formula; space group; system; theory; remark; isotropic part of the ³⁵Cl hyperfine interaction [MHz]; anisotropic ³⁵Cl hyperfine parameter b (A∥ = a + 2b) [MHz]
4H-silicon carbide; P6_3mc, no. 186; Cl_C–Ti_Si complex, 4H polytype, charge -1, spin 1, on the quasi-cubic site of C and the quasi-cubic site of Si, about Cs symmetry, nucleus: Cl with 2 Si at 2.22 Å and 1 Ti at 2.37 Å, part of the defect, 2.37 Å from the atom with the most spin; HSE06; "the isotropic part lacks core polarization; in a test radical the isotropic part was over 25% off the all-electron value"; -3.40; 0.52